Calculations on a free-standing (011) film of 8 cation layers cut from polar orthorhombic (Pca21) ZrO2 (polar axis c, with 3 × (O replaced by NH) on each face per 38 Å² cell) with HSE06 on r2SCAN+rVV10 geometries (remark: not checked against measurements; sensitive to the arrangement of H) yield a vacuum level at the polarization's positive face minus that at its negative face of -0.52 eV.